Crystal & Space group & Case & experiment & Method & Remark & Result \\
\hline
Si$_{3}$C$_{2}$Ge & Pmm2 & neutral C vacancy defect ($\mathrm{Vac_{C}}$) (site 2 of 3), 24-atom host supercell & - & DFT-PBE & - & average nearest-neighbor outward relaxation at the defect site -0.052 Å; greatest distance moved by any host atom 0.287 Å \\
HfTiSi2 & Pmc21 & (010) surface, 5.1 Å film & - & DFT (LDA) & - & work function φ 4.08 eV \\
GaBP$_{2}$ & P3m1 & (11-20) slab, 7.0 Å slab & - & optB88-vdW & - & EA 4.21 eV \\
Ru$_{3}$Co & C2/m & - & - & DFT-PBEsol & - & computed band-gap energy 0.00 eV \\
RuCuAg & I4mm & (1 0 0) slab, 3.9 Å slab & - & PET-OMAD-S (machine-learned potential) & - & surface energy 1.75 J/m^2 \\
WP & P-6m2 & (11-20) slab, 8.0 Å slab & - & DFT-PBEsol & - & work function φ 4.74 eV \\
BN & Cmc2$_{1}$ & neutral N vacancy defect ($\mathrm{Vac_{N}}$), 32-atom supercell at -3% (10-10) epitaxial strain & - & DFT-PBE & - & total spin magnetic moment of the cell 1 Bohr magnetons; max. atomic spin moment m$_{s}$ 0.484 Bohr magnetons \\
Li$_{4}$PCl & R-3m & (11-20) slab, 4.2 Å slab & - & DFT-PBEsol & - & ionization potential (IP) 3.85 eV \\
ScAlB$_{2}$N$_{4}$ & Pm & - & - & DFT-PBEsol & - & low-frequency dielectric constant 14.0 \\
CaZn2Si2 & Imm2 & - & - & DFT-PBE & - & average volume per atom 18.5 Å^3/atom \\
InGaSe$_{2}$ & R3m & Hg-on-Ga substitution ($\mathrm{Hg_{Ga}}$), 1 out of 7 & - & PBE+D3(BJ) & - & substitutional energy 1.00 eV \\
In$_{3}$Ga$_{2}$AlN$_{6}$ & Cm & Hg-on-Ga substitution ($\mathrm{Hg_{Ga}}$) (site 1 of 2), 1 out of 6 & - & DFT-PBEsol & doubtful & substitutional energy 4.28 eV \\
CdZn$_{3}$O$_{4}$ & Cm & - & - & SevenNet-0 (machine-learned potential) & - & K$_{0}$ 122 GPa \\
NaLiCuW2O8 & P1 & - & - & DFT-PBE & - & ΔE$_{f}$ -1.91 eV atom⁻¹ \\
tetragonal HfO$_{2}$ & - & (1 0 0) slab, 3.6 Å slab & HfO2 (phase not stated): electron affinity 2.7 eV & HSE06@PBE & - & EA 1.74 eV \\
InScO$_{3}$ & P3m1 & (11-20) slab, 11.8 Å slab & - & DFT-r2SCAN & - & surface energy 1.39 J/m^2 \\